Q: What does r²SCAN+SOC give for Al1 Ca1 Ir2 Zr1 (space group I-4m2, #119)?
A: The DOS near EF (about ±0.2 eV) is 0.499 states/eV per atom.

Task: estimate the optPBE-vdW result for the O1 Zn2 Zr3 (001) surface (space group P4132, #213) (5.4 Å thin film).
Answer: DOS near EF (about ±0.2 eV) 0.857 states/eV per atom

Task: estimate the GGA-PBEsol result for the Ge3 Hf4 Mo1 (100) surface (space group I4/mcm, #140) (10.4 Å thin film).
Answer: DOS near EF (about ±0.2 eV) 0.950 states/eV per atom

Task: estimate the HSE result for the (110) surface of Ti4TaAl5 (space group P2/m) (5.2 Å film).
Answer: DOS near EF (about ±0.2 eV) 0.590 states/eV per atom

Task: estimate the HSE03 result for the (110) surface of HfZr4N (space group P-1) (11.1 Å film).
Answer: DOS near EF (about ±0.2 eV) 0.735 states/eV per atom

Q: What does r²SCAN give for the C2 Mo1 Ti1 (10-10) surface (space group R-3m, #166) (4.4 Å thin film)?
A: The DOS near EF (about ±0.2 eV) is 0.446 states/eV per atom.

Task: estimate the HISS result for Bi4 Pt3 Te2 (space group P31m, #157).
Answer: DOS near EF (about ±0.2 eV) 0.304 states/eV per atom

Q: What does HSEsol+SOC give for the (010) surface of Hf2CoSn (space group P21/m) (5.4 Å film)?
A: The DOS near EF (about ±0.2 eV) is 0.446 states/eV per atom.

Q: What does HSE give for Fe1 Pt1 Ti2 (space group P4/mmm, #123)?
A: The DOS near EF (about ±0.2 eV) is 0.546 states/eV per atom and the average Fermi velocity is 3.499 10⁵ m/s.

Q: What does MS-B86bl give for Au3CuIn (space group Pmmn)?
A: The DOS near EF (about ±0.2 eV) is 0.369 states/eV per atom.

Q: What does r²SCAN give for a film with its surfaces parallel to the (10-10) planes of Ga2 Mg6 Mn1 (thickness t ≈ 14 Å (ordered-cell indices), Sn substitution at the outermost Ga sites)?
A: The DOS near EF (about ±0.2 eV) is 0.508 states/eV per atom, the spin polarisation in the vicinity of the Fermi level is -30.29 % and the maximum spin magnetic moment on a single atom is 3.824 μ_B.

Q: What does HISS give for the Ca3 Ga4 Si2 (001) surface (space group C2/m, #12) (16.5 Å thin film)?
A: The DOS near EF (about ±0.2 eV) is 0.168 states/eV per atom.

Task: estimate the GGA-PBEsol result for a film with its surfaces parallel to the (10-10) planes of Ni2 Rh1 Sc3 Sn3 (~13 Å thick, indexed on the ordered crystal's axes).
Answer: DOS near EF (about ±0.2 eV) 0.626 states/eV per atom

Task: estimate the HSE12s result for BaPtGa (space group P4/nmm).
Answer: DOS near EF (about ±0.2 eV) 0.484 states/eV per atom

Q: What does r²SCAN+SOC give for a sheet of Ta2S (space group P4/nmm) (1 layer)?
A: The DOS near EF (about ±0.2 eV) is 0.593 states/eV per atom.

Q: What does HISS give for Ag1 Ba4 In1 (space group P4/mmm, #123)?
A: The DOS near EF (about ±0.2 eV) is 1.030 states/eV per atom.

Q: What does HSE give for cubic UNi2Sn?
A: The DOS near EF (about ±0.2 eV) is 0.326 states/eV per atom and the average Fermi velocity is 3.056 10⁵ m/s.

Task: estimate the GGA-PBEsol result for the Ir4 Ru1 (10-11) surface (space group R-3m, #166) (7.0 Å thin film).
Answer: DOS near EF (about ±0.2 eV) 1.135 states/eV per atom

Task: estimate the r²SCAN result for the Ir1 La2 (10-10) surface (space group P-3m1, #164) (7.3 Å thin film).
Answer: DOS near EF (about ±0.2 eV) 1.240 states/eV per atom

Task: estimate the r²SCAN result for the Ga2 Y3 Zn1 (110) surface (space group P4/mmm, #123) (7.4 Å thin film) (remark: doubtful: the cell's symmetry or starting geometry may have kept it from a lower structure).
Answer: DOS near EF (about ±0.2 eV) 0.834 states/eV per atom

Task: estimate the HSE12s result for a film with its surfaces parallel to the (0001) planes of Al2 Cu2 Ni1 (thickness t ≈ 10 Å (ordered-cell indices), Mn substitution at the outermost Al sites).
Answer: DOS near EF (about ±0.2 eV) 0.473 states/eV per atom, spin polarisation in the vicinity of the Fermi level -43.89 % and maximum spin magnetic moment on a single atom 4.341 μ_B

Task: estimate the HSE result for Ni2 Rh1 Sc3 (space group P4/mmm, #123).
Answer: DOS near EF (about ±0.2 eV) 0.412 states/eV per atom

Task: estimate the HSE result for Ga2 Ir1 (space group P-62m, #189).
Answer: DOS near EF (about ±0.2 eV) 0.191 states/eV per atom

Task: estimate the GGA-PBEsol result for the Ag1 Al3 Ta2 (10-10) surface (space group P63/mmc, #194) (13.4 Å thin film).
Answer: DOS near EF (about ±0.2 eV) 0.383 states/eV per atom